Calculated properties

At the PBEsol+DMFT level, orthorhombic SnTe4Ti (Cmc2_1, #36) shows a largest local d moment surviving at long times in the paramagnet of 0.087 μB, a maximum short-time (τ = 0) d-shell moment of 1.592 μB and a quasiparticle mass enhancement 1/Z of 1.136. At the PBEsol+DMFT level, rhombohedral Ni3Te4 (R-3m, #166) shows a largest local d moment surviving at long times in the paramagnet of 0.129 μB, a maximum short-time (τ = 0) d-shell moment of 1.000 μB and a quasiparticle mass enhancement 1/Z of 1.277. At the PBEsol+DMFT level, rhombohedral Hf2S6V (R-3, #148) shows a largest local d moment surviving at long times in the paramagnet of 1.047 μB, a maximum short-time (τ = 0) d-shell moment of 1.901 μB and a quasiparticle mass enhancement 1/Z of 1.956. At the PBEsol+DMFT level, orthorhombic LaMnP2Ru (F222, #22) shows a largest local d moment surviving at long times in the paramagnet of 0.387 μB, a maximum short-time (τ = 0) d-shell moment of 1.940 μB and a quasiparticle mass enhancement 1/Z of 1.245. At the PBEsol+DMFT level, cubic Mn2Sc (Fd-3m, #227) (on the lattice of HoMn2) shows a largest local d moment surviving at long times in the paramagnet of 1.000 μB, a maximum short-time (τ = 0) d-shell moment of 2.344 μB and a quasiparticle mass enhancement 1/Z of 2.117. At the PBEsol+DMFT level, trigonal Co2Ga2Se5 (P-3m1, #164) shows a largest local d moment surviving at long times in the paramagnet of 0.944 μB, a maximum short-time (τ = 0) d-shell moment of 1.592 μB and a quasiparticle mass enhancement 1/Z of 3.430. According to PBEsol+DMFT, tetragonal CoFe2Pd9 (P4/mmm, #123) (+6.75% shear strain between [001] and [100]) has a largest local d moment surviving at long times in the paramagnet of 2.980 μB and a maximum short-time (τ = 0) d-shell moment of 3.089 μB. At the PBEsol+DMFT level, rhombohedral BrNTi (R-3m, #166) (+0.75% biaxial strain in the (0001) plane) shows a largest local d moment surviving at long times in the paramagnet of 0.000 μB and a maximum short-time (τ = 0) d-shell moment of 1.313 μB. At the PBEsol+DMFT level, Zr4NiGaN2 (P-6m2) (+0.75% biaxial strain in the (0001) plane) shows a largest local d moment surviving at long times in the paramagnet of 0.065 μB, a maximum short-time (τ = 0) d-shell moment of 1.032 μB and a quasiparticle mass enhancement 1/Z of 1.044. At the PBEsol+DMFT level, BaNbAs2 (P63/mmc) shows a largest local d moment surviving at long times in the paramagnet of 0.274 μB, a maximum short-time (τ = 0) d-shell moment of 1.756 μB and a quasiparticle mass enhancement 1/Z of 1.170. According to PBEsol+DMFT, monoclinic C8Si6TaV (Pm, #6) (+3% uniaxial strain along [100]) has a largest local d moment surviving at long times in the paramagnet of 0.415 μB, a maximum short-time (τ = 0) d-shell moment of 1.736 μB and a quasiparticle mass enhancement 1/Z of 1.203. At the PBEsol+DMFT level, monoclinic Ga2Mn7O6 (C2/m, #12) shows a largest local d moment surviving at long times in the paramagnet of 4.662 μB and a maximum short-time (τ = 0) d-shell moment of 4.702 μB. At the PBEsol+DMFT level, HfZrMoTiO8 (P222) (+0.8% uniaxial strain along [010]) shows a largest local d moment surviving at long times in the paramagnet of 1.779 μB and a maximum short-time (τ = 0) d-shell moment of 2.136 μB. According to PBEsol+DMFT, NbPt2Al3 (P4/mmm) has a largest local d moment surviving at long times in the paramagnet of 0.081 μB, a maximum short-time (τ = 0) d-shell moment of 1.712 μB and a quasiparticle mass enhancement 1/Z of 1.032. According to PBEsol+DMFT, Fe14AlSn (Cmmm) has a largest local d moment surviving at long times in the paramagnet of 2.133 μB and a maximum short-time (τ = 0) d-shell moment of 2.496 μB. According to PBEsol+DMFT, V2MnRu3 (P4/mmm) (remark: not the ground state) has a largest local d moment surviving at long times in the paramagnet of 3.598 μB and a maximum short-time (τ = 0) d-shell moment of 3.762 μB.